Simulation summary

Q: What does HSE12 give for V substituting for Mo (6-fold site) in tetragonal Mo5Si3 in I4/mcm (5% V)?
A: The electronic DOS in a window of about ±0.4 eV centered on the Fermi energy is 0.406 states/eV per atom.

Task: estimate the HSE06 result for Co2Ni2Cu in P-3m1.
Answer: theoretical electronic band gap 0.00 eV

Q: What does r2SCAN+D3(BJ)-ATM give for a Rh dopant on an Ir site in L10 IrV in P4/mmm (1/16 substitution)?
A: The electronic DOS in a window of about ±0.4 eV centered on the Fermi energy is 1.002 states/eV per atom.

Task: estimate the HSE06 result for an Ir dopant on a Ti site in 1T-TiSe2 (1/9 substitution).
Answer: electronic DOS in a window of about ±0.4 eV centered on the Fermi energy 0.162 states/eV per atom

Q: What does HSE06 give for a Pd dopant on a Sn site in rutile SnO2 (doped with 12.5% palladium)?
A: The theoretical widest band gap in the vicinity of the Fermi level is 2.807 eV and the theoretical highest occupied to lowest unoccupied eigenvalue gap is 2.807 eV.
In experiments on undoped SnO2 (P42/mnm), the band gap is 3.5 eV (approximate).

Q: What does AM05 give for a Cr dopant on an Al site (4-fold site) in rhombohedral Al4C3 (1/36 substitution)?
A: The net spin magnetisation per cell is 2.994 μ_B and the maximum site-projected spin moment is 2.286 μ_B.

Task: estimate the optB88-vdW result for VTi2O6 in Pnnm (remark: doubtful: it includes the strain energy of another functional's geometry).
Answer: enthalpy of formation -3.10 eV per atom

Task: estimate the PBEsol result for a neutral Sb vacancy (site 2 of 4) in a sheet of ordered Sb2Se1.5Te1.5 (20 atoms per supercell) (remark: doubtful).
Answer: E_vac − EF 4.53 eV

Q: What does AM05 give for the (100) surface of Pd2Sc2Ge in C2/c (thickness t = 8.5 Å)?
A: The electronic DOS in a window of about ±0.2 eV centered on the Fermi energy is 0.655 states/eV per atom.

Task: estimate the r2SCAN+SOC result for Nb2W2Mo3 in C2/m.
Answer: electronic DOS in a window of about ±0.2 eV centered on the Fermi energy 0.465 states/eV per atom

Q: What does HSE06 give for a neutral In-on-Au antisite in Pd2Au3AgIn3 in P-62m (27-atom cell)?
A: The electronic DOS in a window of about ±0.4 eV centered on the Fermi energy is 0.259 states/eV per atom.

Q: What does mBEEF give for a sheet of NiTe in R3m (2 layers)?
A: The E_vac − EF is 4.96 eV.